At the r2SCAN+D3(BJ) level, C6H16Cu2N2O12 (P-1) shows a frequency of the lowest Γ-point optical mode (negative values denote imaginary frequencies) of 45.84 cm⁻¹.

At the SCAN+rVV10 level, K2ZrPoO6 (Fm-3m) shows a formation energy per atom of -2.13 eV atom⁻¹.

At the GW (G0W0 from r2SCAN) level, Zn4S2SeTe (Pm) (biaxial ε_∥ = -0.8%, (001) plane) shows a calculated smallest direct gap of 1.892 eV.

At the HSE06+D3 level, As2SeOBr2 (Pm) shows a crystallographic density D_x of 4.414 g/cm^3, an average nearest-neighbour interatomic distance of 2.254 Å, a cell length a of 5.423 Å, a lattice constant b of 3.664 Å, a length of lattice vector c of 7.725 Å and a conventional-cell β of 97.43 deg.

According to LDA, SrNi2Pb2 (I4/mmm) (remark: doubtful: it includes the strain energy of another functional's geometry) has a formation energy per atom of -0.16 eV atom⁻¹.

According to r2SCAN, In3Cu2Co2Sb3 (P3m1) has a cell length a of 4.158 Å, a length of lattice vector c of 12.89 Å, a crystallographic density D_x of 8.212 g/cm^3 and an average nearest-neighbour interatomic distance of 2.583 Å.

According to TASK, MnFePt3Ni3 intermetallic (C2/m) has an electronic density of states near the Fermi level (within about 0.2 eV) of 0.468 states/eV per atom, a spin polarization near E_F of -38.85 % and a maximum atom-resolved spin moment of 4.016 Bohr magnetons.

According to MACE-MPA-0 (machine-learned potential), In4Al3P4Bi3 (R3m) has a frequency of the lowest Γ-point optical mode (negative values denote imaginary frequencies) of 19.90 cm⁻¹.